First-principles data

Task: estimate the r2SCAN+rVV10 result for W substituting for Si at the coincidence interface of C54 TiSi2(001) with two sheets of graphene (one solute atom per 0.59 nm², matched at 1:4 surface cells, rotated by 0.1°, graphene strained by -2.8% and -3.4%, with a the shortest axis and c the longest) (remark: not checked against measurements; an idealized interface, with no sites tried inside the graphene).
Answer: segregation energy at the most stable site, relative to a substitutional site in bulk TiSi2 (negative = favorable segregation) -1.75 eV

Q: What does TASK on r2SCAN geometries give for c-Si (Fd-3m) at a substitutional Be doping level of 7.7×10²⁰ cm⁻³ (atomic fraction 1.56%) (neutral dopants in a periodic supercell, undoped r2SCAN lattice parameters, without SOC) (remark: the same calculation in HSE06 missed its lab check)?
A: The calculated hole-induced band gap change in the pristine host (jellium model, equal carrier density) is 0.034 eV, the optical effective mass for the same hole doping modelled by a uniform neutralising background instead of dopants is 0.363 m₀ and the unscreened plasma energy of the undoped host at the same hole concentration with a jellium background is 2.42 eV.

Task: estimate the DFT-r2SCAN result for an extra Re atom in amorphous Ta50C25N25 (relaxed from the largest voids, mean over sites) (remark: a learned potential made the glass).
Answer: Bader charge of Re at rest 0.10 e, volume of the Bader basin of Re at its resting site 15.9 Å^3, magnetic moment of Re at rest (not at a saddle point) 0 μ_B and separation of the rhenium atom from its closest neighbor in the relaxed state 2.10 Å

Task: estimate the G0W0@ωB97X-D3(BJ)//ωB97X-D3(BJ) result for gaseous WF4(OH) (name: tetrafluoro(hydroxo)tungsten) (remark: not checked against measurements).
Answer: ionisation energy of occupied level 7, counted from the highest, degenerate levels grouped 15.1 eV, ionisation energy of occupied level 8, counted from the highest, degenerate levels grouped 15.4 eV, ionisation energy of occupied level 9, counted from the highest, degenerate levels grouped 15.8 eV, ionisation energy of occupied level 10, counted from the highest, degenerate levels grouped 16.5 eV, ionisation energy of occupied level 11, counted from the highest, degenerate levels grouped 16.9 eV and ionisation energy of occupied level 12, counted from the highest, degenerate levels grouped 17.4 eV